Simulation summary

Q: What does rev-vdW-DF2 give for the reaction HI* → H* + I* on Ru(0001) precovered with 1.9 chd per nm² (1.59 nm² cell, chd: 1,3-cyclohexadiene) (remark: the saddle is mainly another motion than the bond's breaking)?
A: The I-H bond length in the transition state (breaking bond) is 1.76 Å, the ν_imag of the transition state (magnitude, slab frozen) is 272 cm⁻¹, the Bader charge on the adsorbate in the transition state (net) is 0.01 e and the zero-point vibrational energy correction to the forward reaction barrier is -0.02 eV.